Simulation summary

compound & method & remark & n-type SBH [eV] & p-type SBH [eV] \\
\hline
TiN deposited on ZnS(001) & r²SCAN with HSE06 band edges & this method failed a lab check: a barrier's change between two contacts on one III–V crystal; this method failed a lab check: a barrier's change between two nitrides or other such compounds on Si or Ge & 1.32 & 2.04 \\